At the HSE06 hybrid DFT level, trigonal Sr2LaN2Cl (space group #164) shows a net spin moment of 0.00 μ_B/atom.
At the DFT (PBE) level, monoclinic Gd2MgSiO6 (space group #14) shows a net spin moment of 0.00 μ_B/atom.
According to r2SCAN meta-GGA, rhombohedral CsNpF6 (space group #148) (remark: the magnetic order is undecided) has a net spin moment of 0.25 μ_B/atom.
According to r2SCAN meta-GGA, trigonal LiBe4Al3N6 (space group #164) has a net spin moment of 0.00 μ_B/atom.